transition-state theory on rev-vdW-DF2//r2SCAN+rVV10 (no better than guessing on published processes) predicts that the initial uptake of MoOF4 with no inhibitor on TiN(100) (bare) versus OH-terminated a-SiO2 at 4.1 per nm² (precursor partial pressure 10 Pa) (remark: this method missed its lab check on sticking probabilities; first steps on ideal surfaces, not a film's selectivity; one patch of a glass that a learned potential made; the slab has a lower form; this approach missed its lab check on selectivity; uptake on TiN(100) may be too high) has a log₁₀ of the uptake selectivity ratio, TiN(100) over SiO2, at 250 °C of 0.7, a log₁₀ of the uptake selectivity ratio, TiN(100) over SiO2, at 400 °C of 1.5 and a log₁₀ of the uptake selectivity ratio, TiN(100) over SiO2, at 550 °C of 2.1.